Calculated properties

| Crystal | Symmetry | System | Theory | Volume [Å³/atom] |
|---|---|---|---|---|
| Ca₃CdCl₄F₄ | Pm, no. 6 | - | SevenNet-0+D3(BJ) (machine-learned potential) | 19.9 |
| BIn₂NP₂ | Cm, no. 8 | -0.75% uniaxial strain along [001] | DFT-r2SCAN | 17.1 |